compound	symmetry	system	theory	remark	result
Q³ α-cristobalite SiO2(101) surface (4.9 SiOH nm⁻²)	-	band of the O-H stretch of weakly hydrogen-bonded OH bonded to Si (the higher in wavenumber of 2 such; one mode per cell) at the reacting site before the step O-HfI3* + H2S → O-HfI2(SH)* + HI (earlier: HfI4 binds at O-H and loses I as HI), 1.6 nm² cell	r2SCAN+rVV10	-	average length of the stretching bonds 0.963 Å; interatomic force constant along the bond axis, from the Cartesian Hessian 49.4 eV/Å²; H···O hydrogen-bond length 2.49 Å
N on Si's site with added H near the interface of pseudomorphic Si0.75Ge0.25 on Si(001)	-	0.3 Å into the Si0.75Ge0.25 from interface 1	HSE06	one site in one model	net spin magnetic moment in charge state -1 1 μB; largest Hirshfeld atomic magnetic moment, on Si, in charge state -1 0.41 μB
a-In-Zn-O (cation ratio In:Zn = 1:5)	-	Zn atom (bonded to 4 O; 2.64 Å from the defect) at interstitial H (charge -1; as a hydroxyl; nearest metals Zn at 2.4 Å, Zn at 2.4 Å, Zn at 2.5 Å, Zn at 2.6 Å and Zn at 2.6 Å)	r²SCAN	not checked against measurements; a learned potential made the glass; it may ionize in a larger cell; metals trap two of the electrons, and in HSE06 such forms are almost never as stable as charge +1; includes a lasting rearrangement of the glass; without the cell's charged background, about 0.2 eV higher per unit of positive charge; with the core hole its sign may differ	initial-state contribution to the Zn 1s binding energy shift from the average over Zn atoms in the defect-free film 0.04 eV; initial-state contribution to the Zn 1s binding energy shift, referenced to the same atom with no defect present 0.35 eV
bare amorphous InGaZnO4	-	loss peak (mostly the symmetric C-H stretch of CH3 bonded to Al; the higher in wavenumber of 2 such) in the infrared difference spectrum (after less before, reacting groups only, field normal to the surface, 20 cm-1 line width) of the step AlMe2* → AlMe* + Me* (earlier: AlMe3 monomer dissociates at its bond to Me), 1.2 nm² cell	r2SCAN+rVV10	not checked against measurements; one small patch, and a learned potential made the glass; the product may have lower forms	per-cell reduction in infrared intensity I_IR, from peak height as a single-line equivalent 2.7 km/mol
hydrogen interstitial (H_i) in the vicinity of the Al2O3–4H-SiC(0001) interface	-	0.4 Å into the amorphous Al2O3 from interface 2, the C face, (000-1), of 4H-SiC against Al2O3, bonded to 1 C at charge +1, bonded to 1 C at charge -1	r²SCAN	one site in one model; one charge is only metastable; includes a wider rearrangement of the stack; the H stays a proton, with its electrons on the stack's own atoms; the same calculation in HSE06 missed its lab check	E_t − E_v (0/-1), 4H-SiC -1.80 eV
amorphous In-Ga-Zn oxide (In:Ga:Zn = 4:1:1)	-	random O atom, defect-free	r2SCAN with half a core hole	such values missed their lab check; a learned potential made the glass	mean O K-edge centroid energy for 56 sites (528–548 eV window, 1 eV broadening, calibrated against the experimental ZnO peak) 538.54 eV; lowest of 56 site-resolved oxygen K-edge absorption centroids (taken from 528 to 548 eV, spectra broadened by 1 eV and calibrated to the experimental ZnO peak) 537.66 eV; O K-edge absorption centroid (528–548 eV, 1 eV broadening, calibrated to the measured ZnO peak, maximum over 56 sites) 539.32 eV; 1-sigma spread of the intensity-weighted mean energy of the O K-edge absorption over 56 sites 0.36 eV; centre of gravity of the oxygen K-edge absorption spectrum in the range 528–548 eV (broadened by 1 eV, calibrated to the experimental ZnO peak), mean for the 9 sites with 2 In and 1 Ga nearest neighbours 538.63 eV
otherwise clean (10-10)-oriented InN surface	-	reaction C2H5* + H* → C2H6(g) (recombinative desorption) at two bonded surface atoms (In-C2H5 and N-H), 1.61 nm² cell	rev-vdW-DF2//r2SCAN+rVV10	not checked against measurements	ΔE to the non-interacting products (reaction energy) 1.48 eV; reaction energy with products still adsorbed 1.21 eV; desorption energy E_des (gaseous product) 0.28 eV
zinc-blende InP	F-43m	N_P–v_P pair, charge 0, spin 1/2, about C1 symmetry, nucleus: P with 4 In at 2.54 to 2.63 Å, 6.3 Å from the atom with the most spin	DD-PBE0 on HSE06 geometries	this charge is never the stable one	local spin population from Voronoi analysis 0.011 electrons
near-interface In_Hf in an a-HfO2/a-InGaZnO4 stack	-	1.5 Å into the amorphous HfO2 from interface 1, at a site bonded to 6 O, Fermi level at the VBM of amorphous InGaZnO4, against tetragonal In and hcp Hf	HSE06	one site in one model; a hybrid's energy for a metal is a doubtful reference; not checked against measurements	formation energy of the defect with charge q = 0 8.13 eV; formation energy of the defect with charge q = -1 9.05 eV
nitrided SiO2/4H-SiC(11-20)	-	C atom (bonded to 1 H at 1.11 Å and 3 Si at 1.94 to 1.98 Å; bonded to the added H; 3.8 Å into the 4H-SiC from the interface) at interstitial H (charge +1; 4.8 Å into the 4H-SiC from the interface) in a stack	HSE06 ΔSCF	atoms' shifts narrowly missed their lab check; one small model of the interface	C 1s binding energy shift with respect to the same atom without the defect 1.66 eV
wurtzite AlN	P63mc	C on N's site next to S on N's site, in its lowest form at each charge	HSE06	not checked against measurements	relaxation volume in charge state 0 15.9 Å³; dE_f/dε for biaxial strain in the (001) plane, tension positive, q = 0 -336 meV/%; formation energy change per unit tensile strain under [100] uniaxial stress, defect charge 0 -119 meV/%
gaseous InMe(OSiMe3)	-	name: methyl(trimethylsiloxo)indium	CCSD(T)//ωB97X-D3(BJ)	not checked against measurements	IP_vert 7.50 eV; adiabatic ionization energy 6.45 eV; EA_v 1.57 eV; adiabatic electron affinity E_ea 2.02 eV; negative-ion vertical detachment energy 2.35 eV